First-principles data

According to r2SCAN meta-GGA, Ge2Ni3Sc [#191] has a calculated E_gap of 0.00 eV. According to HSE06 hybrid DFT, CeO2PmTe [#107] (remark: 4f levels left out) has a calculated E_gap of 2.40 eV. According to r2SCAN meta-GGA, GeNi6Sb [#123] has an interband imaginary permittivity ε″ at 3 eV of 9.1 and an interband imaginary permittivity ε″ at 5 eV of 8.7. According to r2SCAN meta-GGA, Li6MgO4 [#137] has an electron effective mass in the ab plane of 0.68 m_e and a me* along c of 0.64 m_e. According to r2SCAN+rVV10, C4H14N2O6S2Zn [#15] has a second-order elastic constant C46 of -4.0 GPa. At the r2SCAN meta-GGA level, AgGaMo2O8 [#164] shows an average net Bader charge per Ag atom of 0.76 e, an average net Bader charge per Ga atom of 2.13 e, an average net Bader charge per Mo atom of 2.76 e and an average net Bader charge per O atom of -1.05 e. At the r2SCAN meta-GGA level, Co2Ga5Y [#71] shows an average net Bader charge per Y atom of 1.72 e, an average net Bader charge per Co atom of -0.73 e and an average net Bader charge per Ga atom of -0.05 e. According to r2SCAN meta-GGA, AgPt3Y4 [#6] (remark: metallic, and in good metals electrons carry most of the heat) has a B/G of 3.15, a longitudinal speed of sound of 3.82 km/s, a transverse speed of sound of 1.81 km/s, an average acoustic velocity of 2.03 km/s, a Debye temp. of 214 K and a minimal lattice thermal conductivity (k_min) of 0.52 W/(m·K). According to r2SCAN meta-GGA, Na3Ca2RhO6 [C2/m] has a number of electrons in occupied 4d states per Rh atom of 6.7, a Rh 4d-band center vs. VBM (occupied states) of -4.10 eV, a number of electrons in occupied 2p states per O atom of 5.1 and an O 2p-band center vs. VBM (occupied states) of -2.34 eV. According to r2SCAN+rVV10, HfNa2SnTe4 [#10] has a volume of 30.0 Å^3/atom. At the r2SCAN+rVV10 level, Au3K2P2Rb [#166] shows a density of states effective mass for electrons of 0.41 m_e, an effective conduction band density of states (300 K) of 6.5e+18 per cm³, an energy distance from the lowest conduction band to the next of 0.53 eV, a hole eff. mass of 0.65 m_e, a hole DOS effective mass of 1.7 m_e and an effective density of states at the valence band edge at 300 K of 5.4e+19 per cm³. According to r2SCAN+U, perovskite NiO3Yb [#14] has an electron effective mass along the b axis of 1.6 m_e, an electron effective mass at 19° from the a axis of 2.3 m_e and an electron effective mass in a direction tilted 19 degrees from the perpendicular to the ab plane of 5.0 m_e. According to r2SCAN meta-GGA, LiCo6P4 [P-6m2] has a number of electrons in occupied 3d states per Co atom of 8.0, a mean energy of the filled cobalt 3d states measured from the Fermi level of -2.28 eV, a number of electrons in occupied 3p states per P atom of 3.7 and a mean energy of the filled phosphorus 3p states measured from the Fermi level of -5.32 eV. At the HSE06 hybrid DFT level, Ba2MgS5Sn [#36] shows a calculated minimum direct band gap of 1.26 eV, a calculated band gap with SOC of 1.23 eV and a calculated smallest direct gap including spin–orbit coupling (SOC) of 1.23 eV. At the r2SCAN+rVV10 level, Ni3Rb2Se4 [#69] shows a NN Ni–Se separation of 2.32 angstrom and a NN Rb–Se separation of 3.51 angstrom. At the r2SCAN+rVV10 level, BiS3Sb [#62] shows a bulk modulus K of 30 GPa.